Calculated properties

With ωB97X-D3(BJ), we obtain for gaseous BaCl2⁺ (doublet, cation of: barium dichloride) a zero-point energy of 0.045 eV.
With transition-state theory on rev-vdW-DF2//r²SCAN+rVV10, we obtain for dichlorobis(cyclopentadienyl)hafnium adsorbed on a full inhibitor layer of butanethiol (bound by BuSH → C4H9* + S* + ½ H2; 2.7 per nm²), less one molecule per cell, on pristine W(110) (slab cell with a surface area of 1.48 nm²) (remark: not checked against measurements; the inhibitors move aside, over an unknown barrier; with estimated vibrations) a Arrhenius activation energy of molecular desorption (250 °C) of 0.89 eV, a log10 of the rate constant of molecular desorption in s⁻¹ (150 °C) of 8.1, a log10 of the rate constant of molecular desorption in s⁻¹ (250 °C) of 10.2 and a log10 of the rate constant of molecular desorption in s⁻¹ (350 °C) of 11.6.
With harmonic transition-state theory on RPBE//rev-vdW-DF2, we obtain for the reaction cyclo[CH2CH2CH2CHCHCH]* → chd* + H* on Si-terminated TiSi(210) (axes b < c < a) (chd: 1,3-cyclohexadiene) a log10 of the forward rate constant in s⁻¹ (200 °C) of 3.4, a log10 of the forward rate constant in s⁻¹ (300 °C) of 5.0, a log10 of the forward rate constant in s⁻¹ (400 °C) of 6.1 and a log10 of the backward rate constant in s⁻¹ (300 °C, per site at unit coverages) of 8.3.
Calculations on the second transition state in the aqueous oxidation of the Si-Si bond of Si(SiH3)2F-SiH3 (a cluster model of silicon) by peracetic acid (3 further explicit waters, etchant at 1 mol/L, multistep oxidation; at this point: Si-O forms, Si-Si breaks, O-O breaks and 2 H transfers) with ωB97M-V/SMD//B3LYP-D4 yield a Si-Si Wiberg bond order (bond to the leaving group) of 0.72, an intrinsic atomic orbital charge on the central Si of 0.71 e and an intrinsic atomic orbital charge on the leaving Si of 0.40 e.
Calculations on the reaction SnCl4 → SnCl3* + Cl* on a-SiO2 in the dried state (surface concentration of free OH: 1.4/nm²) with Si sites that are strained and exposed (slab cell with a surface area of 1.45 nm²) with ωB97M-V//r²SCAN+rVV10 with a CCSD(T) cluster correction (remark: not checked against measurements; one patch of a glass that a learned potential made; the slab has a lower form) yield a reaction energy (from the separated reactants to the adsorbed products) of -1.30 eV.
With LDA, we obtain for indium- and yttrium-codoped wurtzite AlN, with 12.5% and 12.5% of cation sites occupied, respectively (zero pressure, one Al36In6Y6N48 SQS, single-domain state) (remark: the same calculation in r2SCAN+rVV10 missed its lab check) a piezoelectric constant d33 of 10.1 pm/V, a piezoelectric constant d31 of -4.4 pm/V, a piezoelectric constant d15 of -5.1 pm/V and a piezoelectric constant d33,f of a clamped film (along c) of 6.36 pm/V.
With rev-vdW-DF2, we obtain for Ti(CH3CH(CH3)O)(CH3C(CH3)O) adsorbed on Al-terminated γ-TiAl(110) a shortest bond from adsorbate Ti to surface Ti of 2.57 Å, a shortest bond from adsorbate Ti to surface Al of 2.72 Å, a shortest bond from adsorbate O to surface Al of 1.89 Å, a shortest bond from adsorbate C to surface Al of 2.31 Å, a longest C-C bond length within the adsorbate of 1.53 Å and a Ti-O bond length within the adsorbate of 1.99 Å.
Calculations on calcium- and silicon-codoped wurtzite GaN, with 16.7% and 16.7% of cation sites occupied, respectively (zero external stress, random alloy modelled by one Ga32Ca8Si8N48 SQS) with HSE06 (remark: not checked against measurements) yield a longitudinal sound speed along c at open circuit of 7.53 km/s.
With HSE06 on r²SCAN+rVV10 geometries, we obtain for polar orthorhombic ZrO2 (space group Pca2_1) with compensating V_O on 1.56% of O sites and La on 6.25% of cation sites, the dopants filling adjacent cation planes normal to the b axis in turn (zero stress, Zr30La2O63 supercell, lowest-energy unconstrained polarization switching path found for 32 formula units) (remark: not checked against measurements) a switching barrier of 28.3 meV per formula unit.
Calculations on a surface Zr atom (bonded to 6 O, and to F of the adsorbate; 1.7 Å below the adsorbate-free surface's top heavy atom) beside reacted HF (split into F (on Zr) and H (on O)) on hydroxylated m-ZrO2(-111) at a bridging OH coverage of 4.5 nm⁻² (0.75 nm⁻² coverage) with HSE06 ΔSCF on r²SCAN+rVV10 geometries (remark: its lab check passed, but had no case like this; other products may be lower; less sure for a transition metal in a compound) yield a core-level Zr 3d5/2 binding-energy shift (relative to the substrate's own line) of 0.17 eV.
With RPBE//r²SCAN+rVV10, we obtain for the etch step *Zn + *OH + HCl(g) → *Zn-Cl + H2O(g) (HCl turning OH into H2O; once the site has reacted with 1 HCl) on bare (10-10) surface of wurtzite ZnO (1.34 nm² slab model) (remark: not checked against measurements) a reaction energy (from the separated reactants to the separated products) of -0.21 eV.
With HSE06-D3(BJ)//r²SCAN+rVV10 with a ωB97M-V cluster correction, we obtain for the reaction Si2Cl6(g) + H* → SiCl3* + SiHCl3(g) (exchange with a surface group; the two bonds swap partners) at a surface Ge atom next to Si on H-covered Si(001)-2×1 (2.36 nm² cell) (remark: not checked against measurements; a lower path may exist) an activation barrier (from the adsorbed state) of 2.77 eV, a transition-state energy (relative to the separated reactants) of 2.12 eV, a reverse barrier (from the adsorbed products) of 3.34 eV and an overall barrier (largest rise from any state to a later one, desorption included) of 2.77 eV.
Calculations on CHCHCCHC* dissociation to CCHCCHC* + H* at the (111) surface of nickel with RPBE//rev-vdW-DF2 (remark: not checked against measurements) yield a reaction energy (each species adsorbed separately) of 0.20 eV.
With RPBE, we obtain for diffusion of the Si vacancy along the (111) twin boundary in MnP-type NiSi (remark: not checked against measurements) a segregation energy from the same defect in bulk NiSi (negative if bound) of -0.25 eV.
With PBE0-D3(BJ), we obtain for the gas-phase reaction Al(N(CH3)2)2(CH3) → AlH(N(CH3)2)(CH3) + CH3NCH2 (remark: the same calculation in ωB97M-V missed its lab check on main-group barriers; the saddle lies below the separated products) an activation enthalpy at 298 K (one step) of 169.1 kJ/mol and an activation entropy at 298 K and 1 bar (one step) of -2 J/(mol K).
With harmonic transition-state theory on RPBE//rev-vdW-DF2, we obtain for the decomposition of the PO adsorbate to O and P adatoms on cobalt (0001) a log10 of the forward rate constant in s⁻¹ (200 °C) of 3.1, a log10 of the forward rate constant in s⁻¹ (300 °C) of 4.7, a log10 of the forward rate constant in s⁻¹ (400 °C) of 5.9 and a log10 of the backward rate constant in s⁻¹ (300 °C, per site at unit coverages) of 5.3.
Calculations on Ag in place of one Rh atom 5.2 Å below the Rh(110) surface with RPBE on rescaled rev-vdW-DF2 geometries (remark: the same calculation in rev-vdW-DF2 missed its lab check on pure metals) yield a substitution energy (Ag taken from solid Ag, Rh returned to solid Rh) of 1.11 eV.
With r2SCAN, we obtain for an O atom (bonded to 1 Ga and 2 Zn; 2.94 Å from the defect) at interstitial H (charge +1; as a hydroxyl; nearest metals Zn at 2.4 Å, Zn at 2.4 Å, Zn at 2.5 Å, Ga at 2.6 Å and Ga at 2.7 Å) in amorphous Ga-Zn oxide (Ga:Zn = 1:1) (remark: such values missed their lab check; a learned potential made the glass; includes a lasting rearrangement of the glass) a quadrupole coupling C_Q of ¹⁷O of 5.24 MHz and a field-gradient asymmetry η of 0.58.
With transition-state theory on CCSD(T)//PBE0-D3(BJ), we obtain for the gas-phase reaction Pb(NMe2)2 → PbH(NMe2) + MeN=CH2 (remark: not checked against measurements) a log10 of the high-pressure rate constant in s⁻¹ (200 °C) of -0.8, a log10 of the high-pressure rate constant in s⁻¹ (300 °C) of 1.7 and a log10 of the high-pressure rate constant in s⁻¹ (400 °C) of 3.5.
Calculations on the reaction Si(CH3)3(OC(CH3)(CHC(CH3)(O)))* → acac* + Si(CH3)3* on Ru(0001) (acac: acetylacetonate) with RPBE//rev-vdW-DF2 (remark: not checked against measurements) yield a reaction energy (each species adsorbed separately) of 0.04 eV.
Calculations on the gas-phase ion-pair formation e⁻ + ZrCl4(PMe3) → ZrCl3(PMe3)⁺ + Cl⁻ + e⁻ with ωB97M-V//ωB97X-D3(BJ) (remark: not checked against measurements) yield a thermochemical threshold energy at 0 K of 7.01 eV.
With harmonic transition-state theory on optB88-vdW//rev-vdW-DF2, we obtain for the dissociation of adsorbed Al(C2H5)3 into adsorbed Al(C2H5)2 and C2H5 on Al-terminated θ-CuAl2(001) with 4.1 preadsorbed C2H5 per nm² (lateral cell area: 1.46 nm²) (remark: the same calculation in rev-vdW-DF2 missed its lab check on clean surfaces' barriers; the surface itself rearranges; the layer rearranges into a higher form than its reference, and a lower one may exist; getting through the layer probably has a higher barrier; may be too fast, as any rise to the separated fragments isn't counted) a log10 of the forward rate constant in s⁻¹ (200 °C) of 7.3, a log10 of the forward rate constant in s⁻¹ (300 °C) of 7.9 and a log10 of the forward rate constant in s⁻¹ (400 °C) of 8.3.
Calculations on the Si(OH)(CH3)3 + HF reaction yielding SiF(CH3)3 + H2O in water (pure water as a continuum only, non-dissociated solutes at 1 mol/L) with ωB97M-V/C-PCM//B3LYP-D4 (remark: checked against only a few measurements) yield a Gibbs energy of reaction at 25 °C of -41.5 kJ/mol.
With DD-PBE0 on HSE06 geometries, we obtain for the N_O-Zn_Ga associate in IGZO (InGaZnO4) (P2/m, no. 10) (Ga and Zn ordered in rows, charge +3, spin 1/2, on the O site with 1 Ga and 3 In at a mean 2.15 Å, about C1 symmetry, nucleus: In with 5 O at 2.05 to 2.27 Å and 1 N at 2.28 Å, 2.28 Å from the atom with the most spin) (remark: the isotropic part lacks core polarization) an isotropic ¹¹⁵In hyperfine coupling a of 56.1 MHz and an axial ¹¹⁵In hyperfine coupling b (A∥ = a + 2b) of 9.21 MHz.
Calculations on Ta on Ir's site at the intrinsic stacking fault on (111) in iridium (Ir) (Fm-3m, no. 225) with RPBE on r²SCAN geometries (remark: not checked against measurements) yield a segregation energy (on the site nearest the fault plane, negative if bound) of -0.290 eV.
Calculations on a short-circuited metal-ferroelectric-metal capacitor of P4mm BaTiO3(001) with VO2-terminated SrVO3(001) as the metal (17 cation layers, BaO-terminated, cubic perovskite SrVO3 strained to match the film, abrupt interfaces, single domain) with PBEsol with a finer k-mesh on r²SCAN+rVV10 geometries (remark: the same calculation in HSE06 missed its lab check; carriers spilled into the film in r2SCAN+rVV10, so barriers and fields reflect a pinned band edge, not the interface) yield an electron barrier (interface that the polarization points away from) of 0.37 eV, an electron barrier (interface that the polarization points toward) of -0.11 eV, a hole barrier (interface that the polarization points away from) of 1.45 eV and a hole barrier (interface that the polarization points toward) of 1.92 eV.
With r²SCAN-D4//ωB97X-D3(BJ), we obtain for the addition MoO2Br2(g) + SiH2Cl2(g) → MoO(SiH2ClO)Br2Cl(g) (remark: not checked against measurements) an activation enthalpy at 298 K (from separated reactants, singlet path) of 64.6 kJ/mol.
With HSE06 ΔSCF on r²SCAN+rVV10 geometries, we obtain for a surface O atom (bonded to 2 Al, and to Hf of the adsorbate; level with the adsorbate-free surface's top heavy atom; one of 3 alike) beside the adsorbed product of the step O-H* + (O)2HfCl2* → (O)3HfCl* + HCl (earlier: HfCl4 binds at O-H and loses Cl as HCl, then the grafted group loses Cl as HCl to another O-H) on hydroxylated α-Al2O3 (0001) facet with bridge-bonded OH at a surface concentration of 15.3/nm² (0.73 nm⁻² coverage) (remark: its lab check passed, but had no case like this; the product may have lower forms) a core-level O 1s binding energy (from the vacuum level of the adsorbate-free surface, calibrated to one measured line) of 534.28 eV and a core-level O 1s binding-energy shift (relative to the substrate's own line) of 0.13 eV.
With PBEsol on HSE06 geometries, we obtain for the Au_Si-H_i associate in diamond cubic silicon (Fd-3m, no. 227) (q = -1, S = 1/2, approximately C1 symmetry) a net spin on all the Au atoms of 0.14 electrons, a net spin on all the H atoms of 0.02 electrons and a net spin on all the Si atoms of 0.84 electrons.
With ωB97M-V//ωB97X-D3(BJ), we obtain for the B(OH)2 + H⁺ + 2e⁻ channel in the electron ionization of gas-phase BH(OH)2 (remark: not checked against measurements) a thermochemical threshold energy at 0 K of 18.01 eV.
Calculations on the aqueous conversion of [Ni(C4H5O6)(H2O)4]⁺ (octahedral, triplet, ligand bound by 1 alcohol OH and 1 carboxyl O, protonated at alcohol O, carboxyl O and coordinated alcohol O) to [Ni(C4H5O6)(H2O)5]⁺ (octahedral, triplet, ligand bound by 1 carboxyl O, protonated at alcohol O ×2 and carboxyl O) (balanced by liquid water; ligand, in any protonation state: L-tartrate) with PBE0-D3(BJ)/SMD//B3LYP-D4 with no outer waters (remark: not checked against measurements) yield a standard Gibbs energy change at 25 °C of 8.3 kJ/mol.
Calculations on the Ru_Cd defect in hawleyite (cadmium sulfide) with HSE06 yield a highest stable charge of 2 e and a lowest stable charge of 0.00 e.